PBE predicts that an isolated sheet of ordered Cd0.5Zn0.5Cl2 (both in-plane lattice constants changed by +1%) (remark: without LO-TO splitting) has a top zone-centre optical mode of 239 1/cm.
SevenNet-0 (machine-learned potential) predicts that a sheet of PtSSe (-0.8% biaxial strain in its plane) (remark: without LO-TO splitting) has a top zone-centre optical mode of 270 1/cm.
PET-MAD-S 1.6+D3(BJ) (machine-learned potential) gives cubic double perovskite Ba2BiTaO6 (-1.5% uniaxial strain parallel to [001]) (remark: without LO-TO splitting) a top zone-centre optical mode of 802 1/cm.
PBE gives cubic Ag2Se (disilver selenide) (Fm-3m, cubic) (+2.4% equibiaxial strain in (001), other strain components zero) (remark: without LO-TO splitting) a top zone-centre optical mode of 60 1/cm.
SevenNet-l3i5 (machine-learned potential) gives trigonal InB3N4 (P3m1, trigonal) (remark: without LO-TO splitting) a top zone-centre optical mode of 1300 1/cm.
PET-MAD-S 1.6 (machine-learned potential) gives rhombohedral Li4AuInSn2 (R-3m, rhombohedral) (remark: without LO-TO splitting) a top zone-centre optical mode of 358 1/cm.
rev-vdW-DF2 predicts that TaCdSe2 (P-6m2) (remark: without LO-TO splitting) has a top zone-centre optical mode of 272 1/cm.
PET-OMat-S (machine-learned potential) predicts that orthorhombic CuAuTe (Cmcm, orthorhombic) (remark: without LO-TO splitting) has a top zone-centre optical mode of 245 1/cm.